Simulation summary

When a single Al adatom on Ag(111) under 1.5% of biaxial compression is calculated with r2SCAN+rVV10, the distance to the closest Ag atom at the energetically most favorable site is 2.59 angstrom, the perpendicular height over the clean surface's highest atom, in the most favorable site is 1.97 angstrom, the Bader charge at the lowest-energy site is 0.77 e, the abs(μ_spin) on the adatom (Hirshfeld, lowest site) is 0.00 Bohr magnetons and the hcp−fcc hollow-site energy difference is 0.027 eV.